Computed values

crystal; symmetry; theory; B0 [GPa]
CdPbSe2; #123; PBE; 51